Computed values

When the (11-20) surface of Na3AuSe2 [R-3c] is calculated with r2SCAN+rVV10, the ionization potential is 3.91 eV.
We ran r2SCAN+rVV10 on the SrTeO₄ (100) surface [P2₁/c] and found that its ionization potential is 6.03 eV.
When the Nd₈AlCr₇O₂₄ (201) surface [P1̄] is calculated with r2SCAN+U (remark: 4f levels left out), the ionization potential is 5.44 eV.
When the NdSmTe₃ (013) surface [Pnma] is calculated with r2SCAN+rVV10 (remark: 4f levels left out), the ionization potential is 4.76 eV.
When the Cu₇AuGa₈O₁₆ (120) surface [C2/m] is calculated with r2SCAN meta-GGA, the ionization potential is 4.88 eV.
When the Rb₂LiMoCl₆ (111) surface [Fm3̄m] is calculated with r2SCAN+U+rVV10, the ionization potential is 5.71 eV.
We ran r2SCAN meta-GGA on the Hg₈Cd₇NiO₁₆ (120) surface [C2/m] and found that its ionization potential is 4.97 eV.
When the (001) surface of Ba2SiS4 [Pnma] is calculated with r2SCAN+rVV10, the ionization potential is 4.72 eV.
We ran r2SCAN meta-GGA on the La₈YSc₇O₂₄ (023̄) surface [P1̄] and found that its ionization potential is 5.91 eV.
When the (011) surface of As4Se3 [Pnma] is calculated with r2SCAN+rVV10, the ionization potential is 5.60 eV.
We ran r2SCAN+rVV10 on the In₂Ga₃As₃S₃ (010) surface [Pmm2] and found that its ionization potential is 6.01 eV.
When the Pr₂O₂Te (001) surface [I4/mmm] is calculated with r2SCAN meta-GGA (remark: 4f levels left out), the ionization potential is 6.15 eV.
When a (110) slab of spiroffite (Mn₂Te₃O₈) is calculated with r2SCAN meta-GGA, the ionization potential is 4.78 eV.
We ran r2SCAN+rVV10 on the TlHP₂O₇ (111̄) surface [P2₁/c] and found that its ionization potential is 7.82 eV.
When the Sr₂PdO₃ (001) surface [Immm] is calculated with r2SCAN meta-GGA, the ionization potential is 2.98 eV.
We ran r2SCAN+rVV10 on the MgCd₂Te₂S (100) surface [Imm2] and found that its ionization potential is 5.82 eV.
When the (130) surface of Ba4LaO4N [I4] is calculated with r2SCAN meta-GGA, the ionization potential is 1.93 eV.
When the Na₂Pb₃S₄ (0001) surface [R3̄m] is calculated with r2SCAN+rVV10, the ionization potential is 2.81 eV.
When the Rb₂AgVSe₄ (001) surface [Fddd] is calculated with r2SCAN+rVV10, the ionization potential is 4.49 eV.
When the (112) surface of orthorhombic CrVO4 [Cmcm] is calculated with r2SCAN+U+rVV10, the ionization potential is 6.90 eV.
When the Fe₂WO₆ (110) surface [P4₂/mnm] is calculated with r2SCAN meta-GGA, the ionization potential is 7.45 eV.
When the (010) surface of V2O2(OH)3 [Cm] is calculated with r2SCAN+D4, the ionization potential is 4.63 eV.
When the (100) surface of BaCaTi2O6 [Amm2] is calculated with r2SCAN+rVV10, the ionization potential is 4.67 eV.
We ran r2SCAN+U+rVV10 on the (10-1) surface of Ti2V4O9 [C2/c] and found that its ionization potential is 3.67 eV.